When the etch step F2(g) → 2 F (each on 1 Ni) (F2 breaking its F-F bond) on clean NiO(100) surface (1.38 nm² supercell) is calculated with rev-vdW-DF2//r²SCAN+rVV10 (remark: not checked against measurements; no Hubbard U), the reaction energy relative to the separated reactants is -4.71 eV.

When the reaction [C2H3O2]* + Ru(C6H6)(chd) → [C2H3O2]Ru(C6H6)* + chd (Ru(C6H6)(chd) = (benzene)(1,3-cyclohexadiene)ruthenium) at a full inhibitor layer of acetic acid (bound by AcOH → C2H3O2* + ½ H2; 5.6 per nm²) on bare TiN(100) (1.78 nm² cell) is calculated with optB88-vdW//r²SCAN+rVV10 (remark: not checked against measurements; a spectator ligand has slipped on or left its metal), the reaction energy from the separated reactants to the adsorbed products is 2.61 eV and the ΔE, separated reactants → separated products is 3.21 eV.

We ran RPBE//rev-vdW-DF2 on the surface dissociation step CH₃CH₂CC* + * → CH₃CHCC* + H* on Co/Si-terminated CoSi₂(110) (remark: not checked against measurements) and found that its Δ_rE for separately adsorbed species is 0.56 eV.

When the reaction MoH(cyclo[CCHCHCHCH])(CO)3* → MoH(CO)3* + cyclo[CCHCHCHCH]* on Mo(110) is calculated with rev-vdW-DF2 (remark: this method puts whole depositions too far uphill), the Δ_rE for separately adsorbed species is -0.47 eV.

We ran optB88-vdW//rev-vdW-DF2 on the surface dissociation step AlClF* + * → AlCl* + F* on Al/Ir-terminated IrAl(110) (remark: this method puts whole depositions too far uphill) and found that its Δ_rE for separately adsorbed species is 0.81 eV.

When the reaction [CH3O3S]* + MoO2Cl2 → Cl* + [CH3O3S]MoO2Cl at a full inhibitor layer of methanesulfonic acid (bound by MeSO3H + OH* → CH3SO3* + H2O; 3.4 per nm²) on amorphous SiO₂ film surface with an areal OH density of 4.1/nm² (surface cell area 1.45 nm²) is calculated with optB88-vdW//r²SCAN+rVV10 (remark: not checked against measurements; one patch of a glass that a learned potential made; the slab has a lower form), the reaction energy from the separated reactants to the adsorbed products is -0.11 eV and the ΔE, separated reactants → separated products is 0.74 eV.

We ran rev-vdW-DF2 on Ru(acac)2* → Ru(acac)* + acac* on Ru(10-15) (acac: acetylacetonate) (remark: this method puts whole depositions too far uphill) and found that its Δ_rE for separately adsorbed species is -0.56 eV.

When the surface reaction SiH₂N(CH₃)₂* → SiHN(CH₃)₂* + H* on the Si-terminated IrSi(011) surface (axes b < a < c) is calculated with optB88-vdW//rev-vdW-DF2 (remark: not checked against measurements), the Δ_rE for separately adsorbed species is -0.18 eV.

When the reaction P (adatom) + Si (top layer) → P (top layer) + Si (adatom) (an adatom's exchange into the top layer) on clean Si(001)-2×1 (2.36 nm² cell) is calculated with HSE06-D3(BJ)//r²SCAN+rVV10 (remark: not checked against measurements; a bare dimer is flat rather than buckled in some state), the ΔE_r (product at best site found) is -0.34 eV.

We ran optB88-vdW//rev-vdW-DF2 on scission of chemisorbed CH₃NH₂ into adsorbed CH₂NH₂ and adsorbed H on CsCl-type RuSi(110) with Ru/Si termination (remark: not checked against measurements) and found that its Δ_rE for separately adsorbed species is 0.61 eV.

When the reaction Al(CH3CH(CH2)CH3)(Me-amd)* → Al(Me-amd)* + CH3CH(CH2)CH3* on Al-terminated RuAl(100) (Me-amd: N,N'-dimethylacetamidinate) is calculated with RPBE//rev-vdW-DF2 (remark: this method puts whole depositions too far uphill), the Δ_rE for separately adsorbed species is 0.39 eV.

We ran optB88-vdW//r²SCAN+rVV10 on the reaction MoO2Cl2 → MoO2Cl* + Cl* on clean NiAl(110) surface (surface cell area 0.92 nm²) (remark: not checked against measurements) and found that its reaction energy from the separated reactants to the adsorbed products is -2.39 eV.